formula & symmetry & system & functional & remark & ionisation energy [eV] \\
\hline
orthorhombic sodium monouranate(100) surface & No. 55 & 5.7 Å thin film & PBEsol+U+D3(BJ) & - & 5.67 \\
Pb4S3Se & P21/m & (001) surface, 11.9 Å film & GGA-PBEsol & - & 4.43 \\
BiF3 & P-3c1 & (0001) surface, 3.6 Å film & PBEsol+D3 & - & 8.07 \\
orthorhombic ZnInNO(100) surface & No. 29 & 8.8 Å thin film & SOGGA & - & 5.30 \\
monoclinic CdGePAs(010) surface & No. 9 & 4.1 Å thin film & N12 & - & 5.19 \\
Sr2CdAs2 & Cmc21 & (100) surface, 6.6 Å film & GGA-PBEsol & - & 3.87 \\
melilite-type Be$_2$Y$_2$SiO$_7$(100) surface & - & 3.6 Å thin film & HSE & - & 7.09 \\
orthorhombic sodium nickel oxide(100) surface & No. 59 & 5.6 Å thin film & HSE12 & doubtful: this k-mesh is coarse for a metal & 5.34 \\